First-principles data

clean (10-10)-oriented AlN surface, reaction SiH4(g) → SiH3* + H* (dissociative adsorption; SiH3 goes to the N atom and H to the Al atom) at two bonded surface atoms (bare Al and bare N), 1.23 nm² cell by RPBE//r2SCAN+rVV10 (remark: r2SCAN+rVV10 missed its lab check on barriers) -> transition-state energy relative to the adsorbed state 0.10 eV, transition state energy with respect to the isolated reactants 0.03 eV, barrier for the reverse reaction 1.77 eV
amorphous SiO2 with 4.1 OH per nm², etch step (*O)3Si(OH) + HF(g) + MeOH(g) → (*O)3SiF + CH3OH(g) + H2O(g) (HF replacing OH, with MeOH as the proton's relay), at a site where one Si atom starts bonded to O at 1.59, O at 1.61, O at 1.64, O at 1.65 Å, 1.45 nm² cell by ωB97M-V//r2SCAN+rVV10 with a CCSD(T) cluster correction (remark: r2SCAN+rVV10 missed its lab check on barriers; one patch of a glass that a learned potential made; one site of one small amorphous model; the surface is metastable, as it has a lower form) -> ΔE‡ relative to the adsorbed state 1.04 eV, TS energy relative to separated reactants -0.25 eV, reverse reaction barrier with the products still adsorbed 0.67 eV
amorphous TiO2, reaction Ti-O + H2O → Ti-OH + H-O of one molecule with one Ti-O bond, at one 1.77 Å bond picked as typical, with the attacked Ti bonded to 6 O, and the leaving O to 2 Ti at an angle of 155° to the bond by r2SCAN+rVV10 (remark: barely checked against measurements; a learned potential made the glass; other bonds change too; probably about 0.2 eV too low, to judge by coupled cluster on molecules; the search is unsure in glasses with a metal; includes the molecule's move from another atom, where it may react more easily; the attacked bond doesn't fully break) -> activation barrier ΔE‡ referenced to the molecule's most stable precursor state at the bond 0.84 eV
(111) surface of silicon with one H atop every top-layer Si atom, etch step (*Si)SiF3 + HF(g) + NH3(g) → *SiH + NH3(g) + SiF4(g) (HF breaking the last Si-Si back bond, with NH3 as the proton's relay; once the site has reacted with 2 HF), 1.15 nm² cell by RPBE//r2SCAN+rVV10 (remark: r2SCAN+rVV10 missed its lab check on barriers) -> ΔE‡ relative to the adsorbed state 0.78 eV, TS energy relative to separated reactants 0.33 eV, reverse reaction barrier with the products still adsorbed 2.01 eV, effective activation energy E_a,eff (largest uphill climb from any state to a later one, desorption included) 0.78 eV
hydroxylated m-HfO2(-111), OH_t = 2.3 nm⁻² and OH_br = 2.3 nm⁻² (t = terminal, br = bridging), reaction O-H* + O-Hf(NEtMe)3* → (O)2Hf(NEtMe)2* + HNEtMe (later ligand exchange; following O-H* + Hf(NEtMe)4 → O-Hf(NEtMe)3* + HNEtMe; the grafted Hf is bonded to two O of the surface), 1.31 nm² cell by HSE06-D3(BJ)//r2SCAN+rVV10 (remark: r2SCAN+rVV10 missed its lab check on barriers; a higher saddle may lie on the way) -> ΔE‡ 1.22 eV, reverse activation barrier measured from the adsorbed final state 0.48 eV, maximum uphill energy along the full pathway through desorption, from any state to any later one 1.60 eV
clean silicon (001) surface with a 2×1 reconstruction, reaction GeH4(g) → GeH3* + H* (dissociative adsorption; GeH3 goes to the P atom and H to the Si atom) at the two atoms of one dimer (bare Si and bare P), 2.36 nm² cell by rev-vdW-DF2//r2SCAN+rVV10 (remark: r2SCAN+rVV10 missed its lab check on barriers) -> transition-state energy relative to the adsorbed state 0.31 eV, transition state energy with respect to the isolated reactants 0.11 eV, barrier for the reverse reaction 1.64 eV, overall energy barrier (largest rise from any state to a later one) 0.31 eV
hydroxylated α-Al2O3(0001), with 15.3 bridging OH per nm², reaction Ru(dmbd)(CO)3 → Ru(dmbd)(CO)2* + CO (neutral ligand's displacement; dmbd = 2,3-dimethylbutadiene), 1.37 nm² cell by rev-vdW-DF2//r2SCAN+rVV10 (remark: not checked against measurements) -> transition-state energy relative to the adsorbed state 1.73 eV, transition state energy with respect to the isolated reactants 1.19 eV, reverse activation barrier measured from the adsorbed final state 0.70 eV, maximum uphill energy along the full pathway through desorption, from any state to any later one 1.73 eV
clean Si0.75Ge0.25(001)-(2×1) surface, pseudomorphically strained to Si (−1.0% strain), reaction AsH3(g) → AsH2* + H* (dissociative adsorption) at the two atoms of one dimer (bare Si and bare Si), 2.36 nm² cell by RPBE//r2SCAN+rVV10 (remark: r2SCAN+rVV10 missed its lab check on barriers; one random arrangement of the alloy) -> transition-state energy relative to the adsorbed state 0.58 eV, transition state energy with respect to the isolated reactants 0.18 eV, barrier for the reverse reaction 1.97 eV